At the HSE12s level, AgCu in Pm-3m shows a computed band gap of 0.00 eV.